Calculated properties

compound, space group, method, volume [Å³ per atom]
lead tin telluride (PbSn2Te3), #71, r2SCAN, 33
Ba5SrS2Se4, C2/m, HSE06, 34